When HgAlW2O8 in C2/c is calculated with DFT-PBE (remark: doubtful: it includes the strain energy of another functional's geometry), the ΔEf is -2.0 eV atom⁻¹. We ran DFT-PBEsol on HfTa2CN2 in P-3m1 and found that its ΔEf is -1.3 eV atom⁻¹. We ran AM05 on Mn2AlB2 MAB phase in Cmmm (remark: doubtful: it includes the strain energy of another functional's geometry) and found that its ΔEf is -0.6 eV atom⁻¹. When Ti2HfBa3O9 in Amm2 is calculated with LAK (remark: doubtful: it includes the strain energy of another functional's geometry), the ΔEf is -3.6 eV atom⁻¹. We ran rev-vdW-DF2 on B2NAs in P-6m2 and found that its ΔEf is 0.7 eV atom⁻¹. When NbHfSi2 in R-3m is calculated with PET-OMat-S (machine-learned potential), the ΔEf is -0.4 eV atom⁻¹. When Ti2PbCaO6 in I-42m is calculated with SevenNet-0 (machine-learned potential), the ΔEf is -2.7 eV atom⁻¹. When HfNbN2 in P4/mmm is calculated with PET-OMat-S (machine-learned potential), the ΔEf is -1.4 eV atom⁻¹. We ran PBE+U on CsNa2Ni2F7 in I4/mmm and found that its ΔEf is -2.6 eV atom⁻¹. When TiSi3O8 in C2/m is calculated with SevenNet-l3i5 (machine-learned potential), the ΔEf is -2.7 eV atom⁻¹. When Ni9Pt2Co in Cmmm is calculated with PET-OMat-S (machine-learned potential), the ΔEf is 0.0 eV atom⁻¹. We ran DFT-PBE on spinel In2MgS4 (remark: doubtful: it includes the strain energy of another functional's geometry) and found that its ΔEf is -0.9 eV atom⁻¹. When La2Cu2Mg in P4/mbm is calculated with MACE-MPA-0 (machine-learned potential), the ΔEf is -0.2 eV atom⁻¹. We ran PBE+U on Ga2Pd9Gd in I41/amd and found that its ΔEf is -0.5 eV atom⁻¹. We ran PBE+D3(BJ) on InNa in Pm-3m and found that its ΔEf is -0.1 eV atom⁻¹. When TiZrBa2O6 in P4/mmm is calculated with rSCAN (remark: doubtful: it includes the strain energy of another functional's geometry), the ΔEf is -3.5 eV atom⁻¹. When HfAl2MgO6 in Pmma (Pmma order with 33% unlike pairs) is calculated with DFT-PBEsol (remark: doubtful: it includes the strain energy of another functional's geometry), the ΔEf is -3.1 eV atom⁻¹. When Ga2YN3 in P21/m is calculated with r2SCAN+SOC, the ΔEf is -0.7 eV atom⁻¹. When ZnMgAsF in P-6m2 is calculated with DFT-PBE, the ΔEf is -1.2 eV atom⁻¹. When TaSbO in P21/c is calculated with MACE-MPA-0 (machine-learned potential), the ΔEf is -1.1 eV atom⁻¹. When CoK2P2O7 in P-421m is calculated with PBE+U, the ΔEf is -2.5 eV atom⁻¹. We ran rev-vdW-DF2 on ZnCdO2 in P4/nmm and found that its ΔEf is -0.9 eV atom⁻¹. We ran SevenNet-0 (machine-learned potential) on BiNaTe2 in R-3m and found that its ΔEf is -0.6 eV atom⁻¹. When Lu3Pt2NiBi3 in Imm2 is calculated with DFT-PBE, the ΔEf is -0.8 eV atom⁻¹. When TaSi3C2Ge2 in P3m1 is calculated with DFT-PBE, the ΔEf is 0.2 eV atom⁻¹. We ran r2SCAN+D3(BJ) on Sn3CdO4 in Pmm2 and found that its ΔEf is -1.3 eV atom⁻¹. When MoHfTi2C4 in P2/m is calculated with DFT-r2SCAN, the ΔEf is -0.8 eV atom⁻¹. When AlGaN2 in Pm is calculated with PBE+D3(BJ) (remark: doubtful: it includes the strain energy of another functional's geometry), the ΔEf is -0.9 eV atom⁻¹. When ZrTiWSi6 in P2 is calculated with LAK, the ΔEf is -0.3 eV atom⁻¹. We ran r2SCAN+D3(BJ) on sillimanite (Al2SiO5) in Pnma (remark: doubtful: it includes the strain energy of another functional's geometry) and found that its ΔEf is -3.3 eV atom⁻¹. Measurements on it find a formation enthalpy of -2586.1 kJ/mol (sillimanite, 298 K, assessed for consistency with phase equilibria). When TiW3Se6Te2 in Pmm2 is calculated with MACE-MPA-0 (machine-learned potential) (remark: doubtful: it includes the strain energy of another functional's geometry), the ΔEf is -0.5 eV atom⁻¹. When PbGe2SiO8 in P3m1 is calculated with DFT-r2SCAN (remark: doubtful: it includes the strain energy of another functional's geometry), the ΔEf is -1.6 eV atom⁻¹.